With r²SCAN-D4//ωB97X-D3(BJ), we obtain for the gas-phase dissociative ionization e⁻ + Ru(EtCp)(CO) → Ru(CO)⁺ + EtCp + 2 e⁻ (remark: not checked against measurements) a thermochemical onset at 0 K of 11.31 eV. With B2GP-PLYP-D3(BJ)//ωB97X-D3(BJ), we obtain for the gas-phase ion-pair formation e⁻ + NiCl2(SMe2) → NiCl(SMe2)⁺ + Cl⁻ + e⁻ (remark: not checked against measurements) a thermochemical onset at 0 K of 7.41 eV. Calculations on an ordered monolayer of the thiol C10H5F17S (R-SH → RS* + H*, R = 1H,1H,2H,2H-perfluorodecyl, H* on a surface anion) on anatase-type TiO$_2$ with a clean exposed (101) plane with BEEF-vdW on rev-vdW-DF2 geometries (remark: not checked against measurements; a small difference, which magnifies errors; at one density or more, protons moved, so the layer isn't quite the equation's product) yield an energy change per molecule added on taking the packing density from 2.07 to 2.58 per nm² (negative if energy is released) of -1.6 eV and an energy change per molecule added on taking the packing density from 2.58 to 3.45 per nm² (negative if energy is released) of -1.1 eV. With PBEsol ΔSCF on r²SCAN geometries, we obtain for a Pt substitutional in Ge-I (at the measured lattice, charge -2, atom: Ge with 1 Pt at 2.37 Å and 3 Ge at 2.42 to 2.46 Å, 2.4 Å from the defect) (remark: such values missed their lab check; one k-point can split like atoms by about 0.3 eV; less sure, as charge may have moved towards the hole) a Ge 2p core-electron binding energy shift (ΔCEBE) relative to the pristine lattice of -0.86 eV. With r²SCAN-D4/SMD//B3LYP-D4, we obtain for the wet-etch step in which HF in water breaks the Si–Si bond of the SiH$_3$-SiH$_3$ model of silicon (plus 3 explicit H2O, etchant conc. 1 M, proceeding associatively) (remark: this method missed its lab check; the change with temperature is unreliable) a common logarithm of the transition-state theory (TST) rate per bond per second in 1 molar etchant at 80 °C of -3.8. Calculations on off-center substitutional F at the Co site in CoSi$_2$ (space group Fm-3m) with PBEsol + defect scattering theory (remark: not checked against measurements) yield a specific residual resistivity (dilute limit) of 21.2 μΩ cm per at.%. With PBEsol on HSE06 geometries, we obtain for antisite Zn on the In sublattice in ZnGaInO$_4$ (space group P2/m) (Ga and Zn ordered in rows, charge 0, spin 1/2, on the In site with 6 O at a mean 2.19 Å, about C2h symmetry, nucleus: In with 6 O at 2.16 to 2.23 Å, 2.18 Å from the atom with the most spin, mean of 4 alike) (remark: the isotropic part lacks core polarization) a ¹¹⁵In isotropic hyperfine constant of -21.0 MHz and an axial hyperfine parameter b for indium-115 (with A∥ = a + 2b) of -0.25 MHz. With r²SCAN+rVV10, we obtain for the reaction AlMe2(OiPr) → AlCH3* + CH3* + C3H7O* (in which further bonds part too; AlMe2(OiPr) = isopropoxodimethylaluminium) on clean cobalt (0001) surface (lateral cell area: 0.84 nm²) (remark: not checked against measurements; other bonds change too) a reaction energy with the products still adsorbed, referenced to the separated reactants of -2.13 eV. With harmonic transition-state theory on RPBE//rev-vdW-DF2, we obtain for the decomposition of surface-bound N$_2$O to surface-bound NO and nitrogen adatom on Cu(111) a 200 °C forward rate constant, log10(k/s⁻¹) of -9.3, a 300 °C forward rate constant, log10(k/s⁻¹) of -5.8, a 400 °C forward rate constant, log10(k/s⁻¹) of -3.4, a 300 °C reverse rate constant per site at unit coverages, log10(k/s⁻¹) of 9.3 and a log10 of the reactive sticking coefficient at 300 °C of -20.9. Calculations on an Ag dopant on an In site in cubic In$_2$O$_3$ (1 × 10²⁰ cm⁻³ neutral defects on C2 indium sites) with HSE06 (partly with r²SCAN force constants) + T-matrix and Boltzmann transport (remark: the same calculation in r2SCAN missed its lab check; the change in the bonds probably reaches beyond the atoms calculated) yield an average defect scattering rate of 0.5 THz phonons from mass contrast alone of 5.4e-05 ns⁻¹, an average defect scattering rate of 1 THz phonons from mass contrast alone of 0.00087 ns⁻¹, an average defect scattering rate of 1.5 THz phonons from mass contrast alone of 0.0047 ns⁻¹, an average defect scattering rate of 2 THz phonons from mass contrast alone of 0.017 ns⁻¹, an average defect scattering rate of 3 THz phonons from mass contrast alone of 0.13 ns⁻¹ and an average defect scattering rate of 4 THz phonons from mass contrast alone of 0.48 ns⁻¹. With transition-state theory on rev-vdW-DF2//r²SCAN+rVV10, we obtain for the reaction C8H11O2Si* + H* → C6H6 + C2H6O2Si* at a full inhibitor layer of trimethoxy(phenyl)silane (bound by SiPh(OMe)3 + H* → SiC8H11O2* + CH4O; 2.1 per nm²) on non-crystalline SiO$_2$ with 4.1 surface OH groups per square nanometer (lateral cell area: 1.45 nm²) (remark: r2SCAN+rVV10 missed its lab check on layers' densities and losses; one patch of a glass that a learned potential made; the slab has a lower form) a log₁₀ of the net reaction rate per surface site (s⁻¹) at 150 °C, side reactions ignored of -7.3, a log₁₀ of the net reaction rate per surface site (s⁻¹) at 250 °C, side reactions ignored of -3.5, a log₁₀ of the net reaction rate per surface site (s⁻¹) at 350 °C, side reactions ignored of -1.0 and a log₁₀ of the net reaction rate per surface site (s⁻¹) at 450 °C, side reactions ignored of 0.9. With harmonic transition-state theory on r²SCAN+rVV10//rev-vdW-DF2, we obtain for the elementary step SiF$_2$N(CH$_3$)$_2$* + * → SiFN(CH$_3$)$_2$* + F* on tetragonal MoSi$_2$(112) with Si termination (remark: the same calculation in rev-vdW-DF2 missed its lab check on barriers; the surface itself rearranges) a 300 °C reverse rate constant per site at unit coverages, log10(k/s⁻¹) of 7.8. Calculations on the protolytic elimination of HF from TaF$_5$ + HI to form TaF$_4$I in the gas phase with transition-state theory with Eckart tunneling on PBE0-D3(BJ)//ωB97X-D3(BJ) (remark: the same calculation in ωB97M-V missed its lab check on rates) yield a log10 of the high-pressure-limit rate constant (cm³ molecule⁻¹ s⁻¹) at 100 °C of -17.8, a log10 of the high-pressure-limit rate constant (cm³ molecule⁻¹ s⁻¹) at 200 °C of -16.8, a log10 of the high-pressure-limit rate constant (cm³ molecule⁻¹ s⁻¹) at 300 °C of -16.1 and a log10 of the high-pressure-limit rate constant (cm³ molecule⁻¹ s⁻¹) at 400 °C of -15.6. Calculations on the reaction H2O(g) → O(surface) + H2(g) on clean C(100)-(2×1) surface of diamond, with symmetric dimers, after uptake of 23.7 O atoms/nm² (lateral cell area of 1.01 nm²) with rev-vdW-DF2//r²SCAN+rVV10 (remark: r2SCAN+rVV10 missed its lab check on metals; a rebuilt layer, which a real surface needn't reach; r2SCAN+rVV10's magnetism here may be an artefact) yield an average reaction energy from zero to this coverage of -0.06 eV. Calculations on the gas-phase dissociative ionization e⁻ + BMe2(PH3) → BMe(PH3)⁺ (rearranged) + CH3 + 2 e⁻ with B2GP-PLYP-D3(BJ)//ωB97X-D3(BJ) (remark: not checked against measurements; a structure keeps a stray imaginary mode) yield a thermochemical onset at 0 K of 9.51 eV. Calculations on gaseous SnFBr⁺ (doublet, cation of: bromofluorotin) with ωB97X-D3(BJ) yield a Sn–F distance of 1.875 Å, a Sn–Br distance of 2.415 Å and an angle Br-Sn-F of 117 degrees. With DD-RSH-CAM, we obtain for an Ag interstitial defect in hexagonal BN (remark: a lower state may be missing; less sure for a partly filled d or f shell; a charge may not be stable; this method missed its lab check) a transition level ε(+1/0) measured from the VBM of 5.15 eV, a transition level ε(+1/0) measured down from the CBM of 1.58 eV, a transition level ε(0/−1) measured from the VBM of 5.31 eV and a transition level ε(0/−1) measured down from the CBM of 1.42 eV. With PBE0-D3(BJ), we obtain for gaseous Ir(MeCp)(chd) (chd: 1,3-cyclohexadiene) a permanent dipole moment of 1.13 D, an E$_{HOMO}$ of -5.67 eV, a calculated H-L gap of 5.47 eV, a zero-point correction of 624.0 kJ mol⁻¹, a S°(298 K) of 450 J/(mol K) and a harmonic frequency of the strongest IR band of 3030 1/cm. With CCSD(T)//ωB97X-D3(BJ), we obtain for F⁻ production by DEA to gas-phase NbOF$_2$ with NbOF as the neutral fragment (remark: not checked against measurements; some of this molecule's thresholds have a large triples correction) a thermochemical onset at 0 K of 3.09 eV. With ωB97M-V//ωB97X-D3(BJ), we obtain for the gas-phase dissociation SbF5 → SbF4 + F (remark: not checked against measurements; unsure, as CCSD(T) disagrees) a BDE at 0 K of 4.14 eV. With optB88-vdW//rev-vdW-DF2, we obtain for the reaction Ni(Cp)* → Ni* + (Cp)* on Al/Ni-terminated NiAl(110) (remark: this method puts whole depositions too far uphill) a reaction energy E$_{rxn}$, non-interacting separate adsorbates of 1.47 eV. Calculations on a free-standing (100) slab of polar orthorhombic (Pca21) Hf$_{0.5}$Zr$_{0.5}$O$_2$ with 6 cation layers (polar axis c, Hf and Zr in alternate planes, 1×2 cell, bare, doped with 1 Sr for Hf and 1 O vacancy per 51 Å² cell, dopants in the outermost cation layer at the face with the lower vacuum level before doping) with r²SCAN on r²SCAN+rVV10 geometries (remark: the same calculation in r2SCAN+rVV10 missed its lab check) yield a segregation energy from the film's middle (negative if favorable) of -1.914 eV per Sr. With optB88-vdW//rev-vdW-DF2, we obtain for *CHCHCHCCCHO + *O → *CHCHCHCCCO + *OH on Ru(10-11) (remark: the same calculation in rev-vdW-DF2 missed its lab check) an activation energy relative to the separately adsorbed reactants of 2.02 eV. With r²SCAN+rVV10, we obtain for the reaction HfCpCl3 → C5H4Cl3Hf* + H* (by C-H scission; HfCpCl3 = trichloro(cyclopentadienyl)hafnium) at a full inhibitor layer of bis(dimethylamino)dimethylsilane (bound by SiMe2(NMe2)2 → SiC4H12N* + C2H6N*; 1.3 per nm²) on clean tungsten (110) surface (lateral cell area: 1.48 nm²) (remark: not checked against measurements; the inhibitors move aside, over an unknown barrier) an energy of the transition state with respect to the separated reactants of 0.80 eV, an activation energy from the adsorbed state of 1.37 eV, a TS energy on the inhibited surface relative to that on the uninhibited surface, each at its best site of 3.70 eV and a reaction energy with the products still adsorbed, referenced to the separated reactants of -0.11 eV. With B2GP-PLYP-D3(BJ)//ωB97X-D3(BJ), we obtain for the gas-phase dissociative ionization e⁻ + Pt(CO)2(NCMe) → Pt(CO)(NCMe) + CO⁺ + 2 e⁻ (NCMe: acetonitrile) (remark: not checked against measurements) a thermochemical onset at 0 K of 14.72 eV. With ωB97M-V/SMD//B3LYP-D4 with no outer waters, we obtain for aqueous [As(C2H4NO2)(OH)2] (seesaw, singlet, ligand bound by 1 amine N and 1 carboxyl O; ligand, in any protonation state: glycinate) an IAO net charge q(As) of 1.34 e, an intrinsic atomic orbital charge on the glycinate ligand of -0.46 e, a ⟨q$_{IAO}$⟩ of the OH ligands of -0.44 e and a charge of the most positive hydrogen atom in the intrinsic atomic orbital basis of 0.408 e. With HSE06, we obtain for wurtzite ZnS with 8.33% Mg on the cation sublattice (fully relaxed Zn$_{44}$Mg$_4$S$_{48}$ supercell, one special quasi-random structure) (remark: not checked against measurements) a static relative permittivity ε$_r$ normal to c at constant strain of 7.95, a c-axis static dielectric constant, strain-clamped of 8.47, a high-frequency dielectric constant perpendicular to the c axis of 4.95 and an ε$_∞$,∥ of 5.04. With r²SCAN on r²SCAN+rVV10 geometries, we obtain for a surface N atom (bonded to 2 H and Si, and to Hf of the adsorbate; 0.1 Å above the adsorbate-free surface's top heavy atom) beside intact adsorbed HfF4 on a-Si$_3$N$_4$ surface at coverages of 4.3 nm⁻² for NH$_2$ and 4.3 nm⁻² for NH (0.86 nm⁻² coverage) (remark: one small patch, and a learned potential made the glass; the surface is metastable, as it has a lower form) a ground-state Bader charge of N of -1.65 e and a N Bader charge (core-hole state, incl. hole charge) of -1.44 e. With r²SCAN+SOC, we obtain for Sn$_2$NaAs$_2$ (space group R-3m) (r2SCAN lattice parameters and atomic positions) (remark: without dispersion, so weakly bound layers or chains may lie too far apart) a ρλ along the a axis at constant λ of 29.6 ×10⁻¹⁶ Ω m², a c-axis ρ₀λ figure of merit in the constant-mean-free-path approximation of 60.3 ×10⁻¹⁶ Ω m² and a ρλ product (constant mean free path, from the direction-averaged conductivity) of 35.6 ×10⁻¹⁶ Ω m². With HISS, we obtain for F_O in amorphous Ga-Zn oxide (Ga:Zn = 1:1) (threefold O site in the pristine host, with Ga at 1.80 Å and Zn at 1.85 and 1.96 Å) (remark: a learned potential made the glass; not checked against measurements; one site in one model; includes a lasting rearrangement of the glass) an incorporation energy of ½F$_2$ into the O vacancy (initial charge 0, final charge +1, Fermi energy at the CBM, negative if exothermic) of -3.26 eV and an incorporation energy of ½F$_2$ into the O vacancy (initial charge +2, final charge +1, Fermi energy at the CBM, negative if exothermic) of -5.54 eV. Calculations on CH$_2$NH adsorption on Ni-terminated δ-Ni$_2$Si(100), axes ordered b < a < c with RPBE//rev-vdW-DF2 (remark: the same calculation in rev-vdW-DF2 missed its lab check on binding energies) yield a harmonic Gibbs free energy of adsorption at 10 Pa and 200 °C of 0.53 eV, a harmonic Gibbs free energy of adsorption at 10 Pa and 300 °C of 0.80 eV and a harmonic Gibbs free energy of adsorption at 10 Pa and 400 °C of 1.07 eV. Calculations on hexagonal close-packed Re (r2SCAN lattice parameters and atomic positions) with LAK + Boltzmann transport with a constant mean free path (remark: the same calculation in r2SCAN missed its lab check; the lattice has imaginary phonons at 295 K in one or more functionals) yield a Hall carrier density at 295 K from the absolute value of the average Hall coefficient of 12.0 ×10²² cm⁻³ and a μ$_H$(295 K) per nm of mean free path of 0.807 cm²/(V s).